Q: What does CCSD(T)//PBE0-D3(BJ) give for the gas-phase reaction ZnH(NHtBu) → ZnH + NHtBu (remark: not checked against measurements)?
A: The bond dissociation enthalpy, ΔH_298 is 352.1 kJ/mol.

Task: estimate the CCSD(T)//PBE0-D3(BJ) result for the gas-phase reaction W(CO)4 → W(CO)3 + CO.
Answer: bond dissociation enthalpy, ΔH_298 172.4 kJ/mol

Q: What does ωB97M(2)//PBE0-D3(BJ) give for the gas-phase reaction SiH2(PMe3) → SiH2 + PMe3 (remark: not checked against measurements)?
A: The bond dissociation enthalpy, ΔH_298 is 160.2 kJ/mol.

Task: estimate the ωB97M(2)//PBE0-D3(BJ) result for the gas-phase reaction SiF3(NiPr2) → SiF3 + NiPr2 (remark: not checked against measurements).
Answer: bond dissociation enthalpy, ΔH_298 440.7 kJ/mol

Task: estimate the ωB97M(2)//PBE0-D3(BJ) result for the gas-phase reaction SiCl(OiPr)3 → Si(OiPr)3 + Cl.
Answer: bond dissociation enthalpy, ΔH_298 508.8 kJ/mol

Task: estimate the r²SCAN-D4//PBE0-D3(BJ) result for the gas-phase reaction Ti(NH2)2(NMe2)2 → Ti(NH2)(NMe2)2 + NH2 (remark: not checked against measurements).
Answer: bond dissociation enthalpy, ΔH_298 367.8 kJ/mol

Q: What does PBE0-D3(BJ) give for the gas-phase reaction Si(NMe2)(OH)3 → Si(NMe2)(OH)2 + OH (remark: not checked against measurements)?
A: The bond dissociation enthalpy, ΔH_298 is 538.9 kJ/mol and the entropy change of the reaction at 298 K and 1 bar is 156 J/(mol K).

Task: estimate the ωB97M-V//PBE0-D3(BJ) result for the gas-phase reaction SnCl3(OSiH3) → SnCl2(OSiH3) + Cl.
Answer: bond dissociation enthalpy, ΔH_298 353.9 kJ/mol, G(products) − G(reactants) at 298 K and 1 bar 312 kJ/mol, G(products) − G(reactants) at 500 K and 1 bar 282 kJ/mol and G(products) − G(reactants) at 700 K and 1 bar 253 kJ/mol

Q: What does CCSD(T)//PBE0-D3(BJ) give for the gas-phase reaction SnMe → Sn + Me (remark: spin-orbit coupling is treated only roughly)?
A: The bond dissociation enthalpy, ΔH_298 is 203.6 kJ/mol.

Q: What does ωB97M(2)//PBE0-D3(BJ) give for the gas-phase reaction Se(nPr)Cl → SeCl + nPr?
A: The bond dissociation enthalpy, ΔH_298 is 266.2 kJ/mol.

Task: estimate the ωB97M(2)//PBE0-D3(BJ) result for the gas-phase reaction Ti(NEt2)(OMe)3 → Ti(OMe)3 + NEt2 (remark: not checked against measurements).
Answer: bond dissociation enthalpy, ΔH_298 295.3 kJ/mol

Task: estimate the PBE0-D3(BJ) result for the gas-phase reaction SiF4(C2H4) → SiF4 + C2H4 (remark: not checked against measurements; a ligand is only loosely held).
Answer: bond dissociation enthalpy, ΔH_298 5.5 kJ/mol and entropy change of the reaction at 298 K and 1 bar 91 J/(mol K)